Calculated properties

| formula | space group | system | functional | average volume per atom [Å³/atom] |
|---|---|---|---|---|
| KBaTiNbO6 | F-43m, #216 | - | r²SCAN | 12.8 |
| CSi3 | P3m1, #156 | +1% uniaxial strain along [0001] | GGA-PBEsol | 14.4 |